Simulation summary

According to r2SCAN meta-GGA, Cu3Mn [Pm-3m] has a states at the Fermi level per eV per atom of its element (Mn 3d) of 0.47 and a states at the Fermi level per eV per atom of its element (Cu 3d) of 0.13. According to r2SCAN+U, V3NpCs2F12 [C2/m] has a states at the Fermi level per eV per atom of its element (Np 6d) of 0.030, a states at the Fermi level per eV per atom of its element (Np 5f) of 0.044, a states at the Fermi level per eV per atom of its element (V 3d) of 2.14 and a states at the Fermi level per eV per atom of its element (F 2p) of 0.067. At the r2SCAN meta-GGA level, Ni3MnZr2 [P6_3/mmc] shows a states at the Fermi level per eV per atom of its element (Zr 4d) of 1.16, a states at the Fermi level per eV per atom of its element (Mn 3d) of 0.48 and a states at the Fermi level per eV per atom of its element (Ni 3d) of 0.57. At the r2SCAN meta-GGA level, In6Rh4Ca [I-42m] shows a states at the Fermi level per eV per atom of its element (Ca 3d) of 0.33, a states at the Fermi level per eV per atom of its element (Rh 4d) of 0.51, a states at the Fermi level per eV per atom of its element (In 5s) of 0.057 and a states at the Fermi level per eV per atom of its element (In 5p) of 0.52. According to r2SCAN meta-GGA, Ca2RbCs3F9 [P-3m1] has a states at the Fermi level per eV per atom of its element (Ca 3d) of 0.020 and a states at the Fermi level per eV per atom of its element (F 2p) of 1.51. According to r2SCAN meta-GGA, Zn2Ag15Sr2 [R-3m] has a states at the Fermi level per eV per atom of its element (Sr 4d) of 0.48, a states at the Fermi level per eV per atom of its element (Ag 4d) of 0.041 and a states at the Fermi level per eV per atom of its element (Zn 3d) of 0.004. According to r2SCAN meta-GGA, NaCoVSe3 [P21/m] has a states at the Fermi level per eV per atom of its element (Co 3d) of 0.44, a states at the Fermi level per eV per atom of its element (V 3d) of 0.60 and a states at the Fermi level per eV per atom of its element (Se 4p) of 0.18. According to r2SCAN+rVV10, HgIBr3 [C2/m] has a states at the Fermi level per eV per atom of its element (Hg 5d) of 0.00, a states at the Fermi level per eV per atom of its element (I 5p) of 0.30 and a states at the Fermi level per eV per atom of its element (Br 4p) of 0.066. According to r2SCAN meta-GGA, BaPt2In2 [P4/nmm] has a states at the Fermi level per eV per atom of its element (Ba 5d) of 0.49, a states at the Fermi level per eV per atom of its element (Pt 5d) of 0.29, a states at the Fermi level per eV per atom of its element (In 5s) of 0.096 and a states at the Fermi level per eV per atom of its element (In 5p) of 0.59. At the r2SCAN+rVV10 level, Ba3YSe4 [Cmmm] shows a states at the Fermi level per eV per atom of its element (Ba 5d) of 0.40, a states at the Fermi level per eV per atom of its element (Y 4d) of 0.68 and a states at the Fermi level per eV per atom of its element (Se 4p) of 0.033. At the r2SCAN meta-GGA level, Co6BaAs4 [I4/mmm] shows a states at the Fermi level per eV per atom of its element (Ba 5d) of 0.18, a states at the Fermi level per eV per atom of its element (Co 3d) of 0.57, a states at the Fermi level per eV per atom of its element (As 4s) of 0.028 and a states at the Fermi level per eV per atom of its element (As 4p) of 0.18. At the r2SCAN meta-GGA level, ScCmO4 [P4/mmm] shows a states at the Fermi level per eV per atom of its element (Sc 3d) of 0.045, a states at the Fermi level per eV per atom of its element (Cm 6d) of 0.022, a states at the Fermi level per eV per atom of its element (Cm 5f) of 0.50 and a states at the Fermi level per eV per atom of its element (O 2p) of 0.31. According to r2SCAN meta-GGA, AlAgSr [P2_1/c] has a states at the Fermi level per eV per atom of its element (Sr 4d) of 0.45, a states at the Fermi level per eV per atom of its element (Ag 4d) of 0.055 and a states at the Fermi level per eV per atom of its element (Al 3p) of 0.62. At the r2SCAN meta-GGA level, Cs5IrO6 [C2/m] shows a states at the Fermi level per eV per atom of its element (Ir 5d) of 1.77 and a states at the Fermi level per eV per atom of its element (O 2p) of 0.55. According to r2SCAN meta-GGA, Cu3PS4 [P-43m] has a states at the Fermi level per eV per atom of its element (Cu 3d) of 0.023, a states at the Fermi level per eV per atom of its element (P 3p) of 0.00 and a states at the Fermi level per eV per atom of its element (S 3p) of 0.018. At the r2SCAN meta-GGA level, Zn2NiY [Cmcm] shows a states at the Fermi level per eV per atom of its element (Y 4d) of 0.77, a states at the Fermi level per eV per atom of its element (Ni 3d) of 0.40 and a states at the Fermi level per eV per atom of its element (Zn 3d) of 0.012.